Simulation summary

With harmonic transition-state theory on r2SCAN+rVV10//rev-vdW-DF2, we obtain for the reaction Mo(CH2CHCH2)Cp(CO)2* + O* → Mo(cyclo[CCHCHCHCH])(CH2CHCH2)(CO)2* + OH* on Mo(111) (remark: the same calculation in rev-vdW-DF2 missed its lab check on barriers; a lower minimum lies just before the saddle) a log10 of the forward reaction rate per site in s⁻¹ at unit coverages and 200 °C of 8.5, a log10 of the forward reaction rate per site in s⁻¹ at unit coverages and 300 °C of 9.3 and a log10 of the forward reaction rate per site in s⁻¹ at unit coverages and 400 °C of 9.8.

Calculations on the reaction RuCp2* + H* → Ru(Cp)* + CpH* on Ru(10-15) with harmonic transition-state theory on optB88-vdW//rev-vdW-DF2 (remark: the same calculation in rev-vdW-DF2 missed its lab check on barriers; only an estimate, as no saddle converged) yield a log10 of the forward reaction rate per site in s⁻¹ at unit coverages and 200 °C of -1.5, a log10 of the forward reaction rate per site in s⁻¹ at unit coverages and 300 °C of 1.2, a log10 of the forward reaction rate per site in s⁻¹ at unit coverages and 400 °C of 3.0 and a log10(k_rev/s⁻¹) at 300 °C, per site at unit coverages of -8.2.